DFT results

Crystal & Case & Functional & Remark & Result \\
\hline
AlN (aluminum nitride) & Hf-for-Al substitution neighboring a Li-for-Al substitution (Hf(Al)–Li(Al)), charge -1, atom: N with 2 Al at 1.83 Å, 1 Hf at 1.96 Å and 1 Li at 2.08 Å, 2.0 Å from the defect & DFT-r2SCAN & - & ground-state q_Bader(N) -2.06 e; N Bader charge variation ΔQ with respect to the perfect lattice 0.34 e \\
NH2- and NH-covered beta-phase Si3N4(10-10) (4.5 and 4.5 per nm², respectively) & surface N atom (bonded to 2 H and Si, and to Al of the adsorbate; donating 2 H bonds to N; 0.1 Å above the adsorbate-free surface's top heavy atom) beside intact adsorbed AlMe3, at a coverage of 0.76/nm² & r²SCAN on r²SCAN+rVV10 geometries & - & Bader atomic charge q(N) in the electronic ground state -1.80 e; N Bader charge (core-hole state, incl. hole charge) -1.55 e \\
surface-hydroxylated bixbyite-structured In2O3(111) bearing 3.4 bridge-bonded OH per nm² & N atom (in C4H13N2Si; bonded to 2 C and Si, and to In of the surface) of the adsorbed product of the step O-H* + SiH(NMe2)3 → O-SiH(NMe2)2* + HNMe2, at a coverage of 0.56/nm² & r²SCAN on r²SCAN+rVV10 geometries & the product may have lower forms & Bader atomic charge q(N) in the electronic ground state -1.47 e; N Bader charge (core-hole state, incl. hole charge) -1.31 e; gain in QTAIM electron population of the adsorbate due to the core hole (exaggerates the charge transfer) 0.22 \\
bare monoclinic-phase HfO2 (-111) substrate & N atom (in C4H13N2Si; bonded to 2 C and Si, and to Hf of the surface; one of 2 alike) of the adsorbed product of the step SiH(NMe2)3 → SiH(NMe2)2* + NMe2*, at a coverage of 0.76/nm² & r²SCAN on r²SCAN+rVV10 geometries & the product may have lower forms & Bader atomic charge q(N) in the electronic ground state -1.48 e; N Bader charge (core-hole state, incl. hole charge) -1.32 e; gain in QTAIM electron population of the adsorbate due to the core hole (exaggerates the charge transfer) 0.17 \\
GaN (gallium nitride) & Rh interstitial (Rh(i)), charge +3, atom: N with 4 Ga at 2.01 to 2.05 Å and 1 Rh at 2.21 Å, 2.2 Å from the defect & DFT-r2SCAN & - & ground-state q_Bader(N) -1.51 e; N Bader charge variation ΔQ with respect to the perfect lattice 0.10 e \\
TiN(111) with a mixed O/OH termination (O:OH = 2:1) filling all sites of the next N layer & N atom (in C11H24HfN3, which has no bond to the surface; bonded to 2 C and Hf; one of 2 alike) of reacted HfCp(NMe2)3 (turned into C11H24HfN3 (with H from the slab, with no bond to the surface)), at a coverage of 0.62/nm² & r²SCAN on r²SCAN+rVV10 geometries & an idealized termination; other products may be lower; the hole is probably overscreened in this small cell; a charge-transfer final state, so the main line may lie higher & N Bader charge (core-hole state, incl. hole charge) -1.20 e; gain in QTAIM electron population of the adsorbate due to the core hole (exaggerates the charge transfer) 0.81 \\
hydroxylated hexagonal La2O3(0001) surface at a coverage of 10.0 OH nm⁻² & N atom (in C8H20N2OTa; bonded to C and Ta; accepting an H bond from O) of the adsorbed product of the step O-Ta(NtBu)(NEt2)2* + H2O → O-Ta(NtBu)(NEt2)(OH)* + HNEt2 (earlier: Ta(NtBu)(NEt2)3 binds at O-H and loses NEt2 as HNEt2), at a coverage of 0.83/nm² & r²SCAN on r²SCAN+rVV10 geometries & one of several forms of this termination; the surface is metastable, as it has a lower form; the product may have lower forms & Bader atomic charge q(N) in the electronic ground state -1.36 e \\
TiN(001)–amorphous HfO2–TiN(001) junction & added N atom (bonded to 3 Hf at 2.01 to 2.21 Å and 1 Ti at 2.37 Å; 2.4 Å into the amorphous HfO2 from the electrode's outer plane) at N on O's site (2.4 Å into the amorphous HfO2 from the electrode's outer plane) in a stack & DFT-r2SCAN & one small model of the interface; the stack has a lower, rebuilt form; includes a wider rearrangement of the stack & net atomic charge of N from Bader analysis of the ground state -1.73 e; number of extra electrons on the core-ionised atom in bands within approximately 1 eV of the Fermi level 0.00 \\